Calculated properties

formula  space group  functional  result
Na2Sc2TiSe6  C2/m, No. 12  r²SCAN  principal component of the electric field gradient at the sodium site -0.29 ×10²¹ V/m²; EFG asymmetry parameter η at the Na site 0.09; magnitude of the Na quadrupole coupling constant 0.732 MHz; highest NQR transition frequency for Na 0.366 MHz; principal component of the electric field gradient at the scandium site -0.40 ×10²¹ V/m²; EFG asymmetry parameter η at the Sc site 0.91
Sr2Zn3Ga2  C2/m, No. 12  r²SCAN  bulk modulus 43 GPa
SrZrSb2  R-3m, No. 166  r2SCAN+rVV10  mean ε2 over 800–2500 nm (interband only, no Drude term) 17
La4PTe3  I4/mmm, No. 139  r2SCAN+rVV10  wavelength at the reflectance minimum 710 nm; reflectance at the dip 11 %
Fe4Ni5Zn  Pmmm  r²SCAN  μ_Zn -0.04 Bohr magnetons
CaLa3C  P21/c  r²SCAN  shortest La–C distance 2.47 Å; smallest calcium–calcium separation d_min 3.84 Å
W2Pd3Pt4  C2/m, No. 12  r²SCAN  bare plasma frequency ω_pl 3.64 eV; root-mean-square Fermi velocity 4.40 ×10⁵ m/s; bulk resistivity × electron mean free path 17.5 ×10⁻¹⁶ Ω m²; min. plasma freq. 2.99 eV; Drude plasma energy (maximum over directions) 4.01 eV; ρλ along the most favorable axis 14.9 ×10⁻¹⁶ Ω m²
SrPdZnSn2  P4/nmm, No. 129  r²SCAN  wavelength at the reflectance minimum 560 nm; reflectance at the dip 42 %
Co3Ga  Immm, No. 71  r²SCAN  total magnetic moment per atom 1.3 μB/atom
MoCo4Ni15  P4/mmm, No. 123  r²SCAN  Mo 4d orbital occupancy per atom 5.4; mean energy of the filled molybdenum 4d states measured from the Fermi level -3.74 eV; Co 3d orbital occupancy per atom 7.7; mean energy of the filled cobalt 3d states measured from the Fermi level -3.17 eV; Ni 3d orbital occupancy per atom 8.8; mean energy of the filled nickel 3d states measured from the Fermi level -2.44 eV
Y2Co2Ag  Cmmm, No. 65  r²SCAN  principal component of the electric field gradient at the silver site -5.80 ×10²¹ V/m²; EFG asymmetry parameter η at the Ag site 0.01
Fr2RbNiF6  I4/mmm, No. 139  r2SCAN+U shifted to the HSE06 gap  index of refraction at 589 nm for light polarized perpendicular to the c-axis 1.63; refractive index along the c axis at 589 nm 1.56
Sc6NiPd5  Immm, No. 71  r²SCAN  Im ε_inter at ħω = 0.5 eV 7.7; Im ε_inter at ħω = 0.75 eV 9.6; Im ε_inter at ħω = 1 eV 16; Im ε_inter at ħω = 1.25 eV 9.1; Im ε_inter at ħω = 1.5 eV 5.9; Im ε_inter at ħω = 2 eV 6.3
Pd2Au3Bi4  C2/m  r²SCAN  DOS at the Fermi level 0.38 per eV per atom
NaBa3Eu3Si6O20  Ama2  r²SCAN  valence-band effective DOS at 300 K 4.8e+20 cm^-3; energy separation to the next valence band of the same spin 0.00 eV; energy separation between the spin-up and spin-down valence-band maxima 0.66 eV
Ti8Co3Al4  P-4m2, No. 115  r²SCAN  formation energy from the elements -0.3 eV/atom
Ca2(O2)Br2  C2/m, No. 12  r2SCAN+rVV10  m*_e (∥ layers) 0.91 m0; electron effective mass m_n* (density of states) 8.8 m0; effective density of states in the conduction band at 300 K 6.5e+20 cm^-3; energy separation to the next conduction band 2.27 eV; effective mass of a hole (m*_h) 1.9 m0; hole effective mass parallel to the layers 1.5 m0
La7In3N2  Cmmm, No. 65  r²SCAN  volume per atom 28 A^3/atom
MgAgIn2  R-3m, No. 166  r²SCAN  DOS at the Fermi level 0.35 per eV per atom
MgTi2CoIr2Al2  P-4m2, No. 115  r²SCAN  mean Bader charge on magnesium atoms 1.56 e; mean Bader charge on titanium atoms 1.39 e; mean Bader charge on cobalt atoms -0.54 e; mean Bader charge on iridium atoms -3.59 e; mean Bader charge on aluminum atoms 1.69 e
Hf2ZrRu3  P4/mmm, No. 123  r²SCAN  Hf 5d orbital occupancy per atom 2.8; mean energy of the filled hafnium 5d states measured from the Fermi level -3.10 eV; Zr 4d orbital occupancy per atom 2.9; mean energy of the filled zirconium 4d states measured from the Fermi level -3.01 eV; Ru 4d orbital occupancy per atom 7.4; mean energy of the filled ruthenium 4d states measured from the Fermi level -2.89 eV
SrCuSi3  I4mm, No. 107  r²SCAN  Im ε_inter at ħω = 0.5 eV 35; Im ε_inter at ħω = 0.75 eV 19; Im ε_inter at ħω = 1 eV 15; Im ε_inter at ħω = 1.25 eV 17; Im ε_inter at ħω = 1.5 eV 21; Im ε_inter at ħω = 2 eV 20
Fe3Ni2Pd  Cmmm, No. 65  r²SCAN  mean Bader charge on iron atoms 0.40 e; mean Bader charge on nickel atoms -0.24 e; mean Bader charge on palladium atoms -0.73 e
PuSbO4(OH)2  P-1, No. 2  r2SCAN shifted to the HSE06 gap  principal refractive index at 589 nm (47° from b) 1.88; n (λ = 589 nm, E at 13° to a) 2.23; n(589 nm) at 7° from c 2.28